RuAs4 in P2_1/c, (100) plane strained biaxially by +2% by PBE → calculated VBM–CBM gap 0.00 eV